Calculated properties

Calculations on orthorhombic Ga2 O5 Si1 (Pnnm, No. 58) (temperature: 300, mass of: Si, mass: 72.6) with Boltzmann equation in r2SCAN, with Si's mass set to 72.6 yield a r2SCAN Boltzmann-transport lattice thermal conductivity κ_lat at 300 K, averaged over x, y and z, with the mass of one element artificially changed of 5.15 W m-1 K-1, a phonon thermal conductivity κph in the highest-κ direction at 300 K, from the Boltzmann equation with r2SCAN and a modified mass for one element of 5.91 W m-1 K-1, a κ_lat along the lowest-conductivity axis (T = 300 K, BTE, r²SCAN, mass of one atomic species changed) of 3.64 W m-1 K-1, a κL,max/κL,min at 300 K (r²SCAN, BTE, mass of one element modified) of 1.62, a mean phonon thermal conductivity of the isotopically pure crystal at 300 K from the Boltzmann transport equation in r2SCAN, with the mass of one element altered of 5.19 W m-1 K-1 and a mean phonon Γ/ω at 300 K (r2SCAN BTE, atomic mass of one species altered) of 2.72 %.